{"formula": "amorphous phase of InGaZnO4 (270 K/ps quench)", "case": "O atom (bonded to 2 Ga and 1 Zn at 1.81 to 1.98 Å), defect-free quenched configuration #7", "xc": "r2SCAN", "remark": "such values missed their lab check; a learned potential made the glass", "quadrupole coupling C_Q of ¹⁷O [MHz]": 5.49, "field-gradient asymmetry η": 0.55}